{"formula": "NbMnO3", "sg": "P-1, #2", "xc": "r2SCAN+U", "∂Eg/∂p [meV/GPa]": -9.9, "calculated volumetric deformation potential of the energy gap [eV]": 1.57, "calculated volume deformation potential of the minimum direct band gap [eV]": 1.74, "logarithmic derivative of the magnetic moment with respect to volume": 0.11, "bulk modulus −V(∂P/∂V) [GPa]": 159}
{"formula": "CrGaS3", "sg": "Pnma, #62", "xc": "r²SCAN", "∂Eg/∂p [meV/GPa]": 0.5, "calculated volumetric deformation potential of the energy gap [eV]": -0.02, "calculated volume deformation potential of the minimum direct band gap [eV]": 0.34, "logarithmic derivative of the magnetic moment with respect to volume": 0.27, "bulk modulus −V(∂P/∂V) [GPa]": 42.1}
{"formula": "TiSrGeO5", "sg": "C2/c, #15", "xc": "r²SCAN", "∂Eg/∂p [meV/GPa]": 29.7, "calculated volumetric deformation potential of the energy gap [eV]": -3.64, "bulk modulus −V(∂P/∂V) [GPa]": 123}
{"formula": "cobalt hydrogencyanamide", "sg": "Pnnm, #58", "xc": "r²SCAN", "∂Eg/∂p [meV/GPa]": -39.6, "calculated volumetric deformation potential of the energy gap [eV]": 1.38, "calculated volume deformation potential of the minimum direct band gap [eV]": 1.38, "logarithmic derivative of the magnetic moment with respect to volume": -0.03, "bulk modulus −V(∂P/∂V) [GPa]": 34.9}
{"formula": "CoS2O8", "sg": "C2/m, #12", "xc": "r2SCAN+U+rVV10", "∂Eg/∂p [meV/GPa]": 53.9, "calculated volumetric deformation potential of the energy gap [eV]": -0.88, "calculated volume deformation potential of the minimum direct band gap [eV]": -1.09, "logarithmic derivative of the magnetic moment with respect to volume": 0.68, "bulk modulus −V(∂P/∂V) [GPa]": 16.4}
{"formula": "VSnBaF6", "sg": "P1, #1", "xc": "r2SCAN+U", "∂Eg/∂p [meV/GPa]": 11.3, "calculated volumetric deformation potential of the energy gap [eV]": -0.39, "calculated volume deformation potential of the minimum direct band gap [eV]": 0.02, "logarithmic derivative of the magnetic moment with respect to volume": 0.01, "bulk modulus −V(∂P/∂V) [GPa]": 34.4}
{"formula": "VMgF5", "sg": "C2/c, #15", "xc": "r2SCAN+U", "∂Eg/∂p [meV/GPa]": -6.4, "calculated volumetric deformation potential of the energy gap [eV]": 0.57, "calculated volume deformation potential of the minimum direct band gap [eV]": 0.57, "logarithmic derivative of the magnetic moment with respect to volume": 0.08, "bulk modulus −V(∂P/∂V) [GPa]": 88.8}
{"formula": "La3AlCrSe7", "sg": "P1", "xc": "r2SCAN+rVV10", "∂Eg/∂p [meV/GPa]": -19.7, "calculated volumetric deformation potential of the energy gap [eV]": 1.06, "calculated volume deformation potential of the minimum direct band gap [eV]": 0.79, "logarithmic derivative of the magnetic moment with respect to volume": 0.12, "bulk modulus −V(∂P/∂V) [GPa]": 54.0}
{"formula": "W4ThNa4O16", "sg": "I41/a, #88", "xc": "r²SCAN", "∂Eg/∂p [meV/GPa]": 10.9, "calculated volumetric deformation potential of the energy gap [eV]": -0.50, "calculated volume deformation potential of the minimum direct band gap [eV]": -0.72, "bulk modulus −V(∂P/∂V) [GPa]": 45.6}
{"formula": "ZrAg2TeO6", "sg": "R-3, #148", "xc": "r²SCAN", "∂Eg/∂p [meV/GPa]": 23.8, "calculated volumetric deformation potential of the energy gap [eV]": -4.24, "calculated volume deformation potential of the minimum direct band gap [eV]": -4.31, "bulk modulus −V(∂P/∂V) [GPa]": 178}
{"formula": "C2H5NaO6P2Zn", "sg": "P21/c, #14", "xc": "r2SCAN+rVV10", "∂Eg/∂p [meV/GPa]": 74.8, "calculated volumetric deformation potential of the energy gap [eV]": -2.62, "calculated volume deformation potential of the minimum direct band gap [eV]": -2.59, "bulk modulus −V(∂P/∂V) [GPa]": 35.0}
{"formula": "Sr4GeAs4", "sg": "P42/nmc, #137", "xc": "r2SCAN+rVV10", "∂Eg/∂p [meV/GPa]": -28.9, "calculated volumetric deformation potential of the energy gap [eV]": 1.35, "calculated volume deformation potential of the minimum direct band gap [eV]": 1.35, "bulk modulus −V(∂P/∂V) [GPa]": 46.5}
{"formula": "N2H8RuCl6", "sg": "Fm-3m, #225", "xc": "r2SCAN+rVV10", "∂Eg/∂p [meV/GPa]": -49.4, "calculated volumetric deformation potential of the energy gap [eV]": 1.13, "calculated volume deformation potential of the minimum direct band gap [eV]": 0.47, "logarithmic derivative of the magnetic moment with respect to volume": 0.07, "bulk modulus −V(∂P/∂V) [GPa]": 22.9}
{"formula": "V2O3F3", "sg": "Cm", "xc": "r2SCAN+U+rVV10", "∂Eg/∂p [meV/GPa]": -29.7, "calculated volumetric deformation potential of the energy gap [eV]": 1.12, "calculated volume deformation potential of the minimum direct band gap [eV]": 1.14, "logarithmic derivative of the magnetic moment with respect to volume": 0.10, "bulk modulus −V(∂P/∂V) [GPa]": 37.6}
{"formula": "Mg2Mn3O8", "sg": "P63mc", "xc": "r2SCAN+U", "∂Eg/∂p [meV/GPa]": 19.7, "calculated volumetric deformation potential of the energy gap [eV]": -2.99, "calculated volume deformation potential of the minimum direct band gap [eV]": -2.00, "logarithmic derivative of the magnetic moment with respect to volume": 0.35, "bulk modulus −V(∂P/∂V) [GPa]": 152}
{"formula": "MoTl2KF6", "sg": "Fm-3m, #225", "xc": "r2SCAN+U", "∂Eg/∂p [meV/GPa]": 9.3, "calculated volumetric deformation potential of the energy gap [eV]": -0.40, "calculated volume deformation potential of the minimum direct band gap [eV]": -0.40, "logarithmic derivative of the magnetic moment with respect to volume": 0.01, "bulk modulus −V(∂P/∂V) [GPa]": 43.1}
{"formula": "C4H3AgN2O", "sg": "P21/c, #14", "xc": "r2SCAN+rVV10", "∂Eg/∂p [meV/GPa]": -112, "calculated volumetric deformation potential of the energy gap [eV]": 2.95, "calculated volume deformation potential of the minimum direct band gap [eV]": 2.67, "bulk modulus −V(∂P/∂V) [GPa]": 26.3}
{"formula": "K2Mo2O7", "sg": "P-1", "xc": "r²SCAN", "∂Eg/∂p [meV/GPa]": -40.8, "calculated volumetric deformation potential of the energy gap [eV]": 1.25, "calculated volume deformation potential of the minimum direct band gap [eV]": 1.27, "bulk modulus −V(∂P/∂V) [GPa]": 30.7}
{"formula": "PtK2C2", "sg": "P-3m1, #164", "xc": "r²SCAN", "∂Eg/∂p [meV/GPa]": 31.0, "calculated volumetric deformation potential of the energy gap [eV]": -0.92, "calculated volume deformation potential of the minimum direct band gap [eV]": -0.99, "bulk modulus −V(∂P/∂V) [GPa]": 29.6}
{"formula": "Ca2ZnMoO6", "sg": "P21/c", "xc": "r²SCAN", "∂Eg/∂p [meV/GPa]": -7.7, "calculated volumetric deformation potential of the energy gap [eV]": 1.19, "calculated volume deformation potential of the minimum direct band gap [eV]": 1.49, "bulk modulus −V(∂P/∂V) [GPa]": 155}
{"formula": "CsH2AsO4", "sg": "Fdd2", "xc": "r²SCAN", "∂Eg/∂p [meV/GPa]": 103, "calculated volumetric deformation potential of the energy gap [eV]": -2.41, "calculated volume deformation potential of the minimum direct band gap [eV]": -2.41, "bulk modulus −V(∂P/∂V) [GPa]": 23.4}
{"formula": "Ca4AsBr5", "sg": "C2/m", "xc": "r2SCAN+rVV10", "∂Eg/∂p [meV/GPa]": -80.4, "calculated volumetric deformation potential of the energy gap [eV]": 1.99, "calculated volume deformation potential of the minimum direct band gap [eV]": 1.89, "bulk modulus −V(∂P/∂V) [GPa]": 24.7}
{"formula": "VMgO3", "sg": "Cmcm, #63", "xc": "r2SCAN+U", "∂Eg/∂p [meV/GPa]": 4.2, "calculated volumetric deformation potential of the energy gap [eV]": -0.50, "calculated volume deformation potential of the minimum direct band gap [eV]": -0.41, "logarithmic derivative of the magnetic moment with respect to volume": 0.27, "bulk modulus −V(∂P/∂V) [GPa]": 120}
{"formula": "MgBr2·9H2O", "sg": "C2/c, #15", "xc": "r2SCAN+rVV10", "∂Eg/∂p [meV/GPa]": 97.8, "calculated volumetric deformation potential of the energy gap [eV]": -1.66, "calculated volume deformation potential of the minimum direct band gap [eV]": -1.52, "bulk modulus −V(∂P/∂V) [GPa]": 16.9}